We ran r²SCAN+rVV10 with HSE06 band edges on β-ZrMo2O8 (20-1) deposited on cubic C (111) and found that its conduction offset (film less substrate) is -3.17 eV.